At the LDA level, YNiSiN (P4/nmm) shows a density of states within about 0.2 eV of the Fermi level of 0.348 states/eV per atom.
At the r²SCAN+rVV10 level, Ca₃GaO (Pm-3m) shows a density of states within about 0.2 eV of the Fermi level of 0.660 states/eV per atom.
At the rMS-RPBEl level, ScPdCuGe2 (I-4m2) shows a density of states within about 0.2 eV of the Fermi level of 0.347 states/eV per atom.
At the HSE level, Ta3Ru (Immm) shows a density of states within about 0.2 eV of the Fermi level of 0.366 states/eV per atom and a mean Fermi velocity of 6.274 10⁵ m/s.